First-principles data

| formula | system | theory | remark | segregation energy from an interstitial site in bulk NiAl (negative if bound) (most stable site) [eV] |
|---|---|---|---|---|
| interstitial B at the Σ9 (221)[1-10] symmetric tilt grain boundary in CsCl-type NiAl | one solute atom per 0.74 nm² | DFT-r2SCAN | not checked against measurements | -1.97 |